DFT results

Q: What does HSE06 hybrid DFT give for a sheet of CrOCl (-0.5% uniaxial strain in its plane, at right angles to a shortest lattice vector)?
A: The EA is 4.24 eV.

Task: estimate the DFT (PBEsol) result for a sheet of Ga4TeSeS2 (remark: doubtful).
Answer: EA 4.07 eV

Q: What does r²SCAN+rVV10 give for an atomically thin sheet of SnSeTe (in-plane εxx = εyy = +1%)?
A: The EA is 5.67 eV.

Task: estimate the DFT (PBEsol) result for an atomically thin sheet of Sn₄Se₃Te.
Answer: EA 3.52 eV

Q: What does DFT (PBEsol) give for an atomically thin sheet of MoW₂S₆?
A: The EA is 3.98 eV.

Q: What does optB88-vdW give for a sheet of WMoS3Te (remark: doubtful)?
A: The EA is 4.78 eV.

Task: estimate the BLYP result for an atomically thin sheet of SnGeS₃.
Answer: EA 3.46 eV

Q: What does r2SCAN meta-GGA give for an atomically thin sheet of zirconium triselenide (ZrSe₃)?
A: The EA is 4.72 eV.